First-principles data

Formula	Space group	Case	Method	Remark	Result
orthorhombic YWB4	Pbam	missing tungsten atom, under the most favorable growth conditions for the defect	r2SCAN with HSE06 band edges	further charges may be stable	formation energy in the -1 charge state with the Fermi level at the valence band maximum 3.75 eV; formation energy in the -2 charge state with the Fermi level at the valence band maximum 3.85 eV; formation energy in the -3 charge state with the Fermi level at the valence band maximum 4.64 eV; formation energy in the -4 charge state with the Fermi level at the valence band maximum 5.67 eV
tetragonal RuIrO4	I41md	-	r2SCAN	-	total magnetic moment per atom 0.00 μB/atom
orthorhombic NbNiTe5(021) surface	Cmcm	terminated by Te over Te, Ni and Te and, on the other side, terminated by Te over NbTe	r2SCAN+rVV10	-	avg. surface energy γs 0.41 J/m^2; directionally averaged mean tensile surface stress f 0.3 N/m
chalcopyrite In0.5Ga0.5P	I-42d	magnesium at the indium position, under the most favorable growth conditions for the defect	r2SCAN with HSE06 band edges	-	formation energy for EF in the middle of the band gap 0.26 eV